Calculated properties

Formula  Symmetry  Theory  Result
Br3 Ca1 In1  R3m  DFT (PBEsol)  electron effective mass 0.61 m_e
zircon-type ScVO4  I41/amd  HSE06 hybrid DFT  formation energy -3.05 eV/atom